Calculated properties

- rupture of the silicon–carbon bond of the low-k organosilicate model compound SiF3-CH3 by the OH⁻ anion in an aqueous medium, 4 further explicit waters, etchant at 1 mol/L, associative path: ωB97M-V/C-PCM//B3LYP-D4 (remark: this method missed its lab check) Gibbs energy barrier at 25 °C (largest rise from the reactants or any minimum reached first) 136.8 kJ/mol, log10 of the Eyring rate per bond in s⁻¹ (25 °C, 1 mol/L of etchant) -11.2
- the gas-phase dissociative electron attachment e⁻ + C6H5Cl → Ph⁻ + Cl, parent molecule: chlorobenzene: CCSD(T)//ωB97X-D3(BJ) (remark: not checked against measurements) thermochemical threshold energy at 0 K 3.00 eV
- Ir (Fm-3m), I_i diffusion, on the way I takes a site of Ir and pushes that atom out, at the highest saddle for diffusion in three dimensions, I next to 4 Ir, host Ir displaced off the lattice sites: r2SCAN meta-GGA Bader charge of I 0.81 e, Bader volume of I 13.8 Å³
- gas-phase reaction Hf(NMe2)3(SMe) → Hf(NMe2)3 + SMe: a collision-limit estimate on CCSD(T)//PBE0-D3(BJ) (remark: not checked against measurements) log10 of an upper bound on the high-pressure rate constant in s⁻¹ (200 °C) -24.9, log10 of an upper bound on the high-pressure rate constant in s⁻¹ (300 °C) -17.3, log10 of an upper bound on the high-pressure rate constant in s⁻¹ (400 °C) -11.9
- zinc blende AlN with In on 16.7% of the cation sites, stress-free, one quasi-random Al40In8N48 cell: DFT (PBEsol) (remark: not checked against measurements) lattice constant a 4.473 Å
- reaction HCl + SiF2(OH)(OSiH3) → SiH3(OH) + SiF2Cl(OH) in aqueous solution, undissociated molecules at 1 mol/L in pure water, no explicit solvent: r²SCAN-D4/SMD//B3LYP-D4 (remark: checked against only a few measurements) Gibbs energy of reaction at 25 °C 24.2 kJ/mol
- gaseous TaF5(thf), name: pentafluoro(tetrahydrofuran)tantalum: binary-encounter-Bethe (BEB) theory on Hartree-Fock orbitals with an ωB97M-V threshold (remark: not checked against measurements; Hartree-Fock's electronic state may differ from DFT's) total electron-impact ionization cross section at 12 eV 0.0443 Å², total electron-impact ionization cross section at 15 eV 0.369 Å², total electron-impact ionization cross section at 20 eV 2.49 Å², total electron-impact ionization cross section at 30 eV 8.18 Å², total electron-impact ionization cross section at 50 eV 14.3 Å², total electron-impact ionization cross section at 70 eV 16.7 Å²
- free-standing rutile (P42/mnm) SnO2(100) slab with 6 cation layers, 2×1 cell, with 2 × (O replaced by NH) on each face per 30 Å² cell: r²SCAN+rVV10 (remark: not checked against measurements) surface stress along the cell's 6.40 Å edge (positive if tensile) 2.74 N/m, surface stress perpendicular to the cell's 6.40 Å edge (positive if tensile) -0.54 N/m, magnitude of the shear surface stress along the cell's 6.40 Å edge 0.00 N/m
- pristine molybdenum (110) substrate, C atom (bonded to 3 H and Al, and to Mo of the surface) of intact adsorbed AlMe2(OiPr), coverage 0.89 per nm²: RPBE ΔSCF on r²SCAN+rVV10 geometries (remark: its lab check passed, but had no case like this; at best metastable, as a reacted form is lower) core-level C 1s binding energy (from the Fermi level, calibrated to one measured line) 283.56 eV
- MoSi2 (I4/mmm), titanium dopant on a molybdenum site: PBEsol + defect scattering theory (remark: not checked against measurements; only the initial slope, as a whole at.% may add far less; may not be converged with the cell's size) residual resistivity in the dilute limit (averaged over directions) 73.2 μΩ cm per at.%
- the gas-phase dissociative electron attachment e⁻ + MoCpH(CO)3 → MoH(CO)3⁻ + Cp: PBE0-D3(BJ)//ωB97X-D3(BJ) (remark: not checked against measurements) thermochemical threshold energy at 0 K 1.99 eV
- adsorbed AlH2(CH3) on Al-terminated Al3Ti(110): rev-vdW-DF2 (remark: this method missed its lab check) adsorption energy (negative if bound) -1.96 eV, formation energy (against Al(s), CH4(g) and H2(g)) -0.38 eV
- Nb4N3 (I4/mmm), aluminum dopant on a nitrogen site, the lowest of the inequivalent sites, rich limits set by the pure elements or spontaneous vacancies, ignoring other compounds: optB86b-vdW on r²SCAN geometries (remark: not checked against measurements) solution energy (Nb-rich, Al from bulk Al) 4.70 eV, solution energy (N-rich, Al from bulk Al) 7.38 eV
- capture of a free electron by vapor-phase Ir(CO)(PH3) with dissociation to Ir(PH3)⁻ + CO: PBE0-D3(BJ)//ωB97X-D3(BJ) (remark: not checked against measurements; a ground state's spin is unsure) thermochemical threshold energy at 0 K 1.90 eV
- Rh at an Mo site in a-Mo2C, mean over sites: PBEsol on r²SCAN geometries (remark: not checked against measurements; a learned potential made the glass) substitution energy (against bulk Rh and bulk Mo) 0.11 eV
- β-Si3N4(0001) with a mixed termination of 6.0 NH2 nm⁻² and 6.0 NH nm⁻², etch step (*N)SnF3 + HF(g) → *NH + SnF4(g) (HF breaking the last Sn-N back bond; once the site has reacted with 2 HF; Sn in place of the reacting Si atom; the site also has a dative bond to *NH; the site also has a dative bond to *NH2), 1.50 nm² cell: r²SCAN+rVV10 length of the new N-H bond in the product 1.02 Å
- gaseous tris(N,N'-diisopropylformamidinato)yttrium (Y(iPr-fmd)3), C atom (bonded to 3 H and C; one of 12 alike), isolated molecule: RPBE ΔSCF on r²SCAN+rVV10 geometries (remark: its lab check passed, but lacked some of these elements) core-level C 1s binding energy (from the vacuum level, calibrated to one measured line) 289.83 eV, core-level C 1s binding-energy shift (relative to C bonded to 4 H in gaseous CH4) -1.01 eV
- YIr2Si2 (I4/mmm): r²SCAN + SOC + Boltzmann transport (remark: the same calculation in r2SCAN missed its lab check) phonon-limited resistivity at 295 K (along a) 26.4 μΩ cm, phonon-limited resistivity at 295 K (along c) 11.8 μΩ cm, phonon-limited resistivity at 295 K (averaged over directions) 18.7 μΩ cm
- H-covered InP(110) at a coverage of 8.2 H atoms/nm², starting from the clean surface, removal of one surface atom as InH3(g), 1.47 nm² cell: HSE06//r²SCAN+rVV10 (remark: not checked against measurements; an upper bound) removal energy (at the easiest site found, with any ligands taken from the surface) 5.79 eV
- gas-phase dissociative electron attachment e⁻ + Ru(allyl)I(CO)3 → Ru(allyl)I(CO)2⁻ + CO: r²SCAN-D4//ωB97X-D3(BJ) (remark: not checked against measurements) thermochemical threshold energy at 0 K -0.61 eV
- Sn substituting for Ga together with added H near the amorphous SiO2/amorphous InGaZnO4 interface (structural model 2), 6.3 Å into the amorphous InGaZnO4 from interface 1: r2SCAN meta-GGA (remark: one site in one model; not checked against measurements) passivation reaction energy (negative if exothermic) exchanging atoms with H2 molecules (Fermi level at mid-gap of amorphous InGaZnO4) -1.77 eV
- gas-phase reaction POCl3 → POCl2 + Cl: r²SCAN-D4//PBE0-D3(BJ) bond dissociation enthalpy at 298 K 348.4 kJ/mol
- aqueous-phase [IrCl3(H2O)3]+, octahedral, doublet: ωB97M-V/SMD//B3LYP-D4 with no outer waters intrinsic atomic orbital charge on Ir 1.39 e, mean intrinsic atomic orbital charge per Cl ligand -0.38 e, mean intrinsic atomic orbital charge per water ligand 0.25 e, intrinsic atomic orbital charge on the most positive H 0.462 e, spin population on Ir 0.76
- unsupported (101) nanosheet comprising 3 cationic layers of t-ZrO2 (P42/nmc), indexed on a 3.6 × 3.6 × 5.2 Å cell, bare: LDA on r²SCAN+rVV10 geometries (remark: not checked against measurements) surface energy (mean of both faces) 1.41 J/m2, energy relative to the bulk monoclinic (P21/c) phase 720.0 meV per cation, energy of the crystal that it was cut from relative to the bulk monoclinic (P21/c) phase 54.7 meV per cation, magnitude of the difference between its faces' vacuum levels 0.00 eV
- H-covered Si(001)-2×1, with one Ge atom just under the site, reaction SiH4(g) + H* → SiH3* + H2(g) (exchange with a surface group; the molecule's Si atom gives one of its own H atoms to the leaving group, and takes the surface's) at a surface Si atom, 2.36 nm² cell: transition-state theory on ωB97M-V//r²SCAN+rVV10 (remark: not checked against measurements; a lower path may exist) log10 of the rate of crossing the barrier in s⁻¹ (from the gas at 1 Torr, per free site, 400 °C) -11.8, log10 of the rate of crossing the barrier in s⁻¹ (from the gas at 1 Torr, per free site, 600 °C) -7.7, log10 of the rate of crossing the barrier in s⁻¹ (from the gas at 1 Torr, per free site, 800 °C) -5.1, log10 of the rate of crossing the barrier in s⁻¹ (from the gas at 1 Torr, per free site, 1000 °C) -3.3, log10 of the rate constant of crossing the barrier in s⁻¹ (from the adsorbed state, 400 °C) -4.7, log10 of the rate constant of crossing the barrier in s⁻¹ (from the adsorbed state, 600 °C) -0.4
- an isolated pair of neutral Fe and Br atoms, lowest electronic state found: scalar-relativistic r²SCAN highest occupied orbital energy (2 Å apart) -4.38 eV
- (101)-oriented alpha-cristobalite SiO2 with 4.9 Q3 Si-OH surface sites per nm², band of the O-H stretch of hydrogen-bonded OH bonded to Si (one mode per cell) at the reacting site after the step O-H* + Hf(NEtMe)4 → O-Hf(NEtMe)3* + HNEtMe, 1.6 nm² cell: rev-vdW-DF2 (remark: not checked against measurements; the product may have lower forms) infrared intensity (per cell, field normal to the surface) 730 km/mol
- intermediate of the gas-phase ligand exchange Rh(cod)Cp + AlCl3 → Rh(cod)Cl + AlCpCl2, singlet, with both the old and the new bonds; cod: 1,5-cyclooctadiene: ωB97X-D3(BJ) Rh-C distance (bond that the reaction breaks) 2.38 Å, Rh-C Mayer bond order (bond that the reaction breaks) 0.64, Al-Cl distance (bond that the reaction breaks) 2.20 Å, Al-Cl Mayer bond order (bond that the reaction breaks) 0.75, Rh-Cl distance (bond that the reaction forms) 2.42 Å, Rh-Cl Mayer bond order (bond that the reaction forms) 0.50
- HCl adsorbed on bare W(110), coverage 0.88 per nm², intact: r²SCAN+rVV10 (remark: at best metastable, as a reacted form is lower in r2SCAN+rVV10) deformation energy of the surface 0.05 eV, deformation energy of the adsorbate 0.00 eV, interaction energy of the deformed adsorbate and surface -0.48 eV, nonlocal dispersion term of the adsorption energy -0.18 eV, zero-point energy change on adsorption 0.03 eV, highest harmonic wavenumber of the adsorbate 2771 cm-1
- the gas-phase dissociative electron attachment e⁻ + BiH3 → BiH2⁻ + H: PBE0-D3(BJ)//ωB97X-D3(BJ) (remark: not checked against measurements) thermochemical threshold energy at 0 K 1.16 eV
- heavily Te-doped Si3Ge (P-4m2) with 2.08% substitution on the Si sublattice (7.5×10²⁰ cm⁻³), ordered alloy, periodic array of neutral dopants, site beside 2 Si and 2 Ge, at the undoped r2SCAN lattice, site symmetry mm2, no spin-orbit coupling: LAK on r²SCAN geometries (remark: the same calculation in HSE06 missed its lab check; another form is close in energy, and other methods may prefer it) calculated change in the band gap (undoped host with as many electrons in jellium) 0.002 eV
- YIrSi3 (I4mm), r2SCAN structure: LAK mean Fermi velocity 7.31 ×10⁵ m/s